Chevrel-phase BaMo6S8 | DFT-PBEsol | mean density of states in a window of roughly ±0.4 eV centred on E_F: 0.549 states/eV per atom
tetragonal TiH2, (101) face, d_slab = 10.1 Å | DFT (LDA) | electron work function: 4.48 eV
Hg2ZnSTe2 (space group No. 44) | SevenNet-0 (machine-learned potential) (remark: without LO-TO splitting) | ω_max(Γ): 215 cm^-1
AlCu (space group No. 166), (10-10) face, d_slab = 4.8 Å | MACE-MPA-0 (machine-learned potential) | E_surf: 0.99 J m⁻²
GeSi6 (space group No. 8), arsenic dopant on a germanium site (site 2 of 2), 1 out of 6 | PET-MAD-S 1.6 (machine-learned potential) | ΔE_sub: 0.25 eV
FePt (space group No. 166), (11-20) face, d_slab = 6.7 Å | DFT-PBEsol | average nearest-neighbor distance: 2.565 Å | film thickness measured between the outermost atomic centers: 5.269 Å | shortest interatomic distance: 2.498 Å
Li2SbNbO6 (space group No. 148), neutral lithium vacancy, calculated in a cell of 40 atoms | DFT-HSE06 | calculated maximum bandgap in the neighbourhood of the Fermi energy: 3.866 eV | calculated highest occupied to lowest unoccupied eigenvalue gap: 0.000 eV | M_tot per cell: 1 Bohr magnetons | maximum local spin moment: 0.178 Bohr magnetons
Ga5P2As2Sb (space group No. 160) | DFT-PBE | atomic volume: 23.7 Å3/atom
NaGaTe2 (space group No. 140), (101) face, d_slab = 10.4 Å | DFT-PBEsol | valence band maximum below the vacuum level: 4.95 eV
CrI3 (space group No. 151) | PBE+D3(BJ) | magnetic moment: 0.75 μB per atom [measured: saturation moment per atom 0.775 μB]
Sr3Ca2O5 (space group C2/m) | DFT (LDA) | min. optical phonon freq. at Γ (imag. as negative): 117.2 cm^-1
FeB-type HfSi, (100) face, d_slab = 3.4 Å | PET-MAD-S 1.6 (machine-learned potential) | E_surf: 2.58 J m⁻²
W3Re (space group Immm), (010) surface, 4.4 Å film | DFT-r2SCAN | mean density of states in a window of roughly ±0.2 eV centred on E_F: 0.736 states/eV per atom
Co (space group Fm-3m) | WC | magnetic moment: 1.63 μB per atom [measured: saturation moment per atom 1.75 μB (fcc, 0 K)]
CdHgSe2 (space group No. 115), neutral interstitial fluorine, 32-atom supercell, referenced to the pure elements | DFT-PBEsol | E_f: -1.52 eV
cubic InN | DFT-PBEsol | E_f: 0.00 eV/atom [measured: InN (P63mc): formation enthalpy -4.8 kcal/mol (298 K)]
TaCo2 (space group No. 166), neutral tantalum-on-cobalt antisite (site 1 of 2), +1% biaxial (111) strain, 24-atom supercell, Co-rich conditions | DFT-r2SCAN | E_f: 1.97 eV
Hf2Mn (space group No. 227), magnesium dopant on a manganese site, 1 out of 8 | DFT-PBE | mean density of states in a window of roughly ±0.4 eV centred on E_F: 0.960 states/eV per atom
beta-Ag2Te, (010) face, d_slab = 4.4 Å | DFT-PBEsol | valence band maximum below the vacuum level: 4.24 eV
Al3P2As (space group No. 44) | DFT-PBE | atomic volume: 21.8 Å3/atom
Zr3Te2S (space group No. 155), neutral zirconium self-interstitial, 24-atom supercell, referenced to the pure elements | DFT-PBEsol (remark: doubtful: it includes the strain energy of another functional's geometry) | E_f: 3.19 eV
IrCuAl4 (space group No. 166), neutral copper vacancy, 24-atom supercell, referenced to the pure elements | DFT-r2SCAN | E_f: 1.46 eV
PbBr2 (space group No. 62), isolated sheet, layer count 1 | r2SCAN+rVV10 | electron effective mass: 0.33 m_0
theta-Al2O3 (space group C2/m), (001) surface, 21.9 Å film | PET-OMAD-S (machine-learned potential) | E_surf: 1.68 J m⁻² [measured: Al2O3 (phase not stated): mean surface energy 0.905 J/m² (polycrystal)]